Simulation summary

formula; system; method; remark; result
(110) face of silicon capped with hydrogen atoms; "reaction Si2H6(g) + H* → Si2H5* + H2(g) (exchange with a surface group; the molecule's Si atom gives one of its own H atoms to the leaving group, and takes the surface's) at a surface Si atom, 1.25 nm² cell"; ωB97M-V//r2SCAN+rVV10 with a CCSD(T) cluster correction; not checked against measurements; "activation barrier (from the adsorbed state) 2.28 eV; transition-state energy (relative to the separated reactants) 2.00 eV; reverse barrier (from the adsorbed products) 2.31 eV; overall barrier (largest rise from any state to a later one, desorption included) 2.28 eV"
hydroxylated α-cristobalite SiO2(101) with 4.9 single silanols per nm²; "reaction O-Zr(C5H5)(NMe2)2* + O3 → O-Zr(NMe2)2(C5H5O3)* (oxidant's insertion; following O-H* + ZrCp(NMe2)3 → O-Zr(C5H5)(NMe2)2* + HNMe2; the grafted Zr is bonded to one O of the surface), 1.63 nm² cell"; r2SCAN+rVV10; "not checked against measurements; an electron probably moves on adsorption; one determinant describes ozone poorly; the surface has already gained unpaired spins"; activation barrier (from the adsorbed state) 0.71 eV